First-principles data

Calculations on Al2Ti (space group Cmmm) (0.2 at.% excess Ti, with the a axis shorter than b) with PBEsol + dilute-defect thermodynamics (remark: the same calculation in r2SCAN missed its lab check on diffusion in compounds; a lower path may exist) yield a Q_eff for a-axis diffusion via divacancies at 300 °C, E_f + Em of 4.88 eV and an Ea,eff(Ti_i, ∥a, 300 °C), formation plus migration of 4.61 eV.